DFT results

[DD-PBE0 on HSE06 geometries] zinc-blende InP [F-43m], O on P's site next to a vacancy of In, charge -1, spin 1/2, about Cs symmetry, nucleus: In with 4 P at 2.54 to 2.58 Å, 2.55 Å from the atom with the most spin, mean of 2 alike (remark: the isotropic part lacks core polarization): A_iso(¹¹⁵In) = -86.4 MHz, b(¹¹⁵In) (A∥ = a + 2b) = 2.95 MHz
[r²SCAN on HSE06 geometries] bixbyite In2O3, Hf substitutional on In complexed with a Zn substitutional on In (HfIn–ZnIn), charge +1, spin 1/2, on the In site with 6 O at a mean 2.19 Å and the In site with 6 O at a mean 2.19 Å, about C1 symmetry, nucleus: In with 6 O at 2.12 to 2.43 Å, 2.43 Å from the atom with the most spin (remark: a lower, rearranged state exists; the isotropic part lacks core polarization): A_iso(¹¹⁵In) = -143 MHz, b(¹¹⁵In) (A∥ = a + 2b) = 1.38 MHz